Task: estimate the ωB97M(2)//PBE0-D3(BJ) result for the gas-phase reaction Ga(OiPr) → Ga + OiPr (remark: not checked against measurements).
Answer: enthalpy of bond dissociation at 298 K 409.0 kJ/mol

Q: What does CCSD(T)//PBE0-D3(BJ) give for the gas-phase reaction HfCl(OiPr)3 → HfCl(OiPr)2 + OiPr (remark: not checked against measurements)?
A: The enthalpy of bond dissociation at 298 K is 520.0 kJ/mol.

Q: What does r2SCAN-D4//PBE0-D3(BJ) give for the gas-phase reaction SiCl3(NEt2) → SiCl2(NEt2) + Cl?
A: The enthalpy of bond dissociation at 298 K is 447.5 kJ/mol.

Task: estimate the ωB97M(2)//PBE0-D3(BJ) result for the gas-phase reaction Ni(C2Me2)(CO)3 → Ni(CO)3 + butyne (C2Me2: 2-butyne, butyne: 2-butyne) (remark: this method missed its lab check).
Answer: enthalpy of bond dissociation at 298 K 101.3 kJ/mol

Task: estimate the ωB97M(2)//PBE0-D3(BJ) result for the gas-phase reaction Bi(vinyl)3 → Bi(vinyl)2 + vinyl (remark: not checked against measurements).
Answer: enthalpy of bond dissociation at 298 K 241.6 kJ/mol

Q: What does ωB97M-V//PBE0-D3(BJ) give for the gas-phase reaction SbCl2(OEt) → SbCl2 + OEt (remark: not checked against measurements)?
A: The enthalpy of bond dissociation at 298 K is 298.9 kJ/mol, the Gibbs free energy of reaction at 298 K and 1 bar is 243 kJ/mol, the Gibbs free energy of reaction at 500 K and 1 bar is 204 kJ/mol and the Gibbs free energy of reaction at 700 K and 1 bar is 165 kJ/mol.

Task: estimate the r2SCAN-D4//PBE0-D3(BJ) result for the gas-phase reaction AlHF2 → AlF2 + H (remark: not checked against measurements).
Answer: enthalpy of bond dissociation at 298 K 342.0 kJ/mol

Q: What does r2SCAN-D4//PBE0-D3(BJ) give for the gas-phase reaction Mg(iPr-fmd)2 → Mg(iPr-fmd) + iPr-fmd (iPr-fmd: N,N'-diisopropylformamidinato) (remark: not checked against measurements)?
A: The enthalpy of bond dissociation at 298 K is 420.4 kJ/mol.

Task: estimate the ωB97M(2)//PBE0-D3(BJ) result for the gas-phase reaction Si(NMe2)3(dmp) → Si(NMe2)3 + dmp (dmp: 3-dimethylaminopropyl) (remark: not checked against measurements).
Answer: enthalpy of bond dissociation at 298 K 381.7 kJ/mol

Task: estimate the r2SCAN-D4//PBE0-D3(BJ) result for the gas-phase reaction GaEt3 → GaEt2 + Et (remark: not checked against measurements).
Answer: enthalpy of bond dissociation at 298 K 265.5 kJ/mol

Q: What does CCSD(T)//PBE0-D3(BJ) give for the gas-phase reaction PtCp2 → PtCp + Cp (remark: not checked against measurements)?
A: The enthalpy of bond dissociation at 298 K is 342.0 kJ/mol.

Q: What does CCSD(T)//PBE0-D3(BJ) give for the gas-phase reaction VCl3I → VCl3 + I (remark: the program warned about an electronic state)?
A: The enthalpy of bond dissociation at 298 K is 184.7 kJ/mol.

Task: estimate the ωB97M-V//PBE0-D3(BJ) result for the gas-phase reaction NbCl5(C2H4) → NbCl5 + C2H4 (remark: not checked against measurements).
Answer: enthalpy of bond dissociation at 298 K 25.1 kJ/mol, Gibbs free energy of reaction at 298 K and 1 bar -18 kJ/mol, Gibbs free energy of reaction at 500 K and 1 bar -46 kJ/mol and Gibbs free energy of reaction at 700 K and 1 bar -74 kJ/mol

Q: What does PBE0-D3(BJ) give for the gas-phase reaction W(PF3)4 → W(PF3)3 + PF3 (remark: this method missed its lab check)?
A: The enthalpy of bond dissociation at 298 K is 182.3 kJ/mol and the reaction entropy change at 298 K, 1 bar is 170 J/(mol K).

Q: What does PBE0-D3(BJ) give for the gas-phase reaction ZrCl(OMe)3 → Zr(OMe)3 + Cl (remark: not checked against measurements)?
A: The enthalpy of bond dissociation at 298 K is 497.5 kJ/mol and the reaction entropy change at 298 K, 1 bar is 151 J/(mol K).

Q: What does ωB97M-V//PBE0-D3(BJ) give for the gas-phase reaction AlEt3(NH2Me) → AlEt3 + MeNH2 (remark: this method missed its lab check)?
A: The enthalpy of bond dissociation at 298 K is 113.8 kJ/mol, the Gibbs free energy of reaction at 298 K and 1 bar is 64 kJ/mol, the Gibbs free energy of reaction at 500 K and 1 bar is 30 kJ/mol and the Gibbs free energy of reaction at 700 K and 1 bar is -3 kJ/mol.

Q: What does CCSD(T)//PBE0-D3(BJ) give for the gas-phase reaction TaF5(PMe3) → TaF5 + PMe3 (remark: not checked against measurements)?
A: The enthalpy of bond dissociation at 298 K is 120.1 kJ/mol.

Q: What does r2SCAN-D4//PBE0-D3(BJ) give for the gas-phase reaction NbOCl3 → NbOCl2 + Cl (remark: not checked against measurements)?
A: The enthalpy of bond dissociation at 298 K is 450.0 kJ/mol.

Q: What does PBE0-D3(BJ) give for the gas-phase reaction Rh(CO)3(NO) → Rh(CO)3 + NO (remark: not checked against measurements)?
A: The enthalpy of bond dissociation at 298 K is 142.2 kJ/mol and the reaction entropy change at 298 K, 1 bar is 173 J/(mol K).

Q: What does ωB97M(2)//PBE0-D3(BJ) give for the gas-phase reaction HfCl(NMe2)3 → Hf(NMe2)3 + Cl (remark: not checked against measurements)?
A: The enthalpy of bond dissociation at 298 K is 548.3 kJ/mol.

Q: What does ωB97M(2)//PBE0-D3(BJ) give for the gas-phase reaction In(iBu)3 → In(iBu)2 + iBu (remark: not checked against measurements)?
A: The enthalpy of bond dissociation at 298 K is 257.4 kJ/mol.

Task: estimate the PBE0-D3(BJ) result for the gas-phase reaction AuCl(thf) → AuCl + THF (thf: tetrahydrofuran) (remark: this method missed its lab check).
Answer: enthalpy of bond dissociation at 298 K 132.1 kJ/mol and reaction entropy change at 298 K, 1 bar 150 J/(mol K)

Q: What does PBE0-D3(BJ) give for the gas-phase reaction Zn(OH) → Zn + OH (remark: not checked against measurements)?
A: The enthalpy of bond dissociation at 298 K is 178.6 kJ/mol and the reaction entropy change at 298 K, 1 bar is 93 J/(mol K).

Q: What does ωB97M(2)//PBE0-D3(BJ) give for the gas-phase reaction Zn(dmp)2 → Zn(dmp) + dmp (dmp: 3-dimethylaminopropyl) (remark: not checked against measurements)?
A: The enthalpy of bond dissociation at 298 K is 335.6 kJ/mol.